P9Sb (P21/m) / r²SCAN+rVV10 / formation enthalpy 0.01 eV per atom
Zn2TiO4 (zinc orthotitanate) (I-42d) / HSE06 / formation enthalpy -2.23 eV per atom [expt.: Zn2TiO4 (Fd-3m): formation enthalpy -393.1 kcal/mol (298 K)]
MoN12Nb7 (Pm) / r2SCAN / formation enthalpy -1.05 eV per atom
B4C2KN3 (Amm2) / r2SCAN / formation enthalpy -0.92 eV per atom
Al2O3 (Imma) / HSE06 / formation enthalpy -3.12 eV per atom [expt.: Al2O3 (α, R-3c): formation enthalpy -1675.7 kJ/mol]
AgCu2S2TaTe2 (Cmm2) / r2SCAN / formation enthalpy -0.50 eV per atom
Cu4NaO5 (I4/m), non-spin-polarized / r2SCAN / formation enthalpy -0.78 eV per atom
Ba4H6NaO6Y3 (P21/c) / r2SCAN / formation enthalpy -2.10 eV per atom
AsInSeZn (Pmn21) / r2SCAN / formation enthalpy -0.59 eV per atom
β-manganese pyrovanadate / r²SCAN+U / formation enthalpy -2.33 eV per atom
CoTe2Tl (P-3m1) / r²SCAN+rVV10 / formation enthalpy -0.17 eV per atom
Al4Ba6Mg19 (R3m) / r2SCAN / formation enthalpy -0.13 eV per atom
Ga2HgLi2S6Zn (C2) / HSE06 / formation enthalpy -0.96 eV per atom
cubic perovskite cesium calcium hydride / r²SCAN+rVV10 / formation enthalpy -0.54 eV per atom
Fe2Se5Sn (P21/c) / r²SCAN+rVV10 / formation enthalpy -0.32 eV per atom
Nb3VWReB4 (Pm) / r2SCAN / formation enthalpy -0.68 eV per atom